DFT results

Crystal; Case; Functional; d(N–O) of the breaking bond [angstrom]; Mayer bond order (MBO) of the N–O bond being broken; d(Ir–O) of the forming bond [angstrom]; Ir–O Mayer bond order (forming bond)
transition state (TS) of IrCl3 + N2O → IrOCl3 + N2, a gas-phase oxygen transfer; singlet PES; ωB97X-D3(BJ); 1.55; 0.61; 1.90; 0.88